Calculations on Sb substituting for S (5-fold site) in BaLaAgS3 [Cmcm] (1 in 18) with TM (remark: doubtful: it includes the strain energy of another functional's geometry) yield a substitution energy of 3.09 eV. With HSE06+D3, we obtain for Se substituting for Te (next to 1 Pt and 2 Sn) in SnPtS2Te2 [Pm] (25% Se) a calculated widest gap near the Fermi level of 0.915 eV and a calculated gap between filled and empty levels of 0.915 eV. With PBEsol, we obtain for a (001)-oriented slab of MgRuO4 (approximately 10 Å thick, indexed in the ordered unit cell, with S on the outermost O sites) a mean distance to the nearest neighbour of 1.928 Å, a height between the outermost atoms of 10.76 Å and a distance from a replaced site to the nearest atom of the rest of the film of 2.131 Å. Calculations on a neutral vacant arsenic site (next to 3 Al and 3 In) in rhombohedral In3AlAs4 [R-3m] (calculated in a cell of 32 atoms) with r²SCAN yield a mean outward shift of the defect site's first shell of neighbours of 0.187 Å and a largest shift of a host atom of 0.254 Å. With r²SCAN+rVV10, we obtain for substitutional sulfur on the oxygen site (next to 6 Ba) in tetragonal Ba3NiO5 [I4/mcm] (on 1 of 20 sublattice sites) a density of states within about 0.4 eV of the Fermi level of 0.463 states/eV per atom, a spin polarisation near the Fermi level of -53.87 %, a net spin moment of the cell of 15.98 μB and a largest spin moment on one atom of 1.992 μB. With PET-MAD-S 1.6 (machine-learned potential), we obtain for hexagonal ScZr8 [P6/mmm] an elastic constant C44 of 35.88 GPa, a Poisson's ratio (Hill average) of 0.248, a longitudinal speed of sound in a polycrystal of 4.972 km/s, a transverse speed of sound in a polycrystal of 2.879 km/s and an elastic Debye temperature of 333.2 K. With LDA, we obtain for a neutral Si vacancy (next to 4 Si) in Ge3Si5 [I-42m] (64-atom cell) a calculated gap between filled and empty levels of 0.000 eV. With r²SCAN+rVV10, we obtain for trigonal W2MoAl3N6 [P3m1] a density of states within about 0.4 eV of the Fermi level of 0.280 states/eV per atom, a spin polarisation near the Fermi level of -26.57 % and a largest spin moment on one atom of 0.332 μB. Calculations on orthorhombic Rh4ScSn7 [Amm2] (well-separated dopants) with SevenNet-0 (machine-learned potential) yield an interaction energy of the pair (negative for attraction) of 0.027 eV. With AM05, we obtain for substitutional nickel on the copper site (site 1 of 5) in trigonal AuCu5Sn3Bi3 [P3m1] (on 1 of 15 sublattice sites) a density of states within about 0.4 eV of the Fermi level of 0.402 states/eV per atom. Calculations on a neutral vacant indium site (12-fold site) in trigonal Y3AgIn5 [P31m] (calculated in a cell of 27 atoms) with v2-sregTM yield a density of states within about 0.4 eV of the Fermi level of 0.447 states/eV per atom. With rev-vdW-DF2, we obtain for WHfTeS3 [Cm] (remark: doubtful: it includes the strain energy of another functional's geometry) an energy of formation of -0.94 eV/atom. With LAK, we obtain for the (100) face of tetragonal AgBGeO4 [I-4] (9.7-Å-thick slab) (remark: doubtful: it includes the strain energy of another functional's geometry) a surface energy of 1.32 J/m2. With PBEsol, we obtain for tetragonal Mg4RhNi [I422] an energy of formation of -0.25 eV/atom. With r²SCAN+SOC, we obtain for substitutional palladium on the platinum site (next to 3 Ge, 5 Pt and 2 Si) in monoclinic Pt6Ge3Si [C2/m] (on 1 of 18 sublattice sites) a density of states within about 0.4 eV of the Fermi level of 0.342 states/eV per atom. Calculations on a neutral vacant zinc site (site 2 of 2) in rhombohedral CuZn2GaSe4 [R3m] (32-atom cell, chemical potentials of the pure elements) with vdW-DF2 (remark: doubtful: it includes the strain energy of another functional's geometry) yield a defect formation energy of -0.40 eV.